{"formula": "adsorbed SiH2CH3 on the Si-terminated tetragonal-phase MoSi2(112) slab with a preadsorbed CH3 coverage of 6.5 nm⁻²", "case": "1.24 nm² cell", "xc": "rev-vdW-DF2", "remark": "the surface itself rearranges; the layer has a lower arrangement that the search missed; may include a further rebuilding of the surface", "net adsorbate charge (Bader partitioning of the electron density) [e]": -0.34, "work function shift upon adsorption [eV]": 0.04, "highest adsorbate normal-mode frequency (harmonic approximation) [cm^-1]": 3043}